First-principles data

According to MACE-MPA-0 (machine-learned potential), the neutral point defect v(C) in AlInV4C2 (space group #187) (32-atom cell, from the pure elements) has an E_form of 2.65 eV.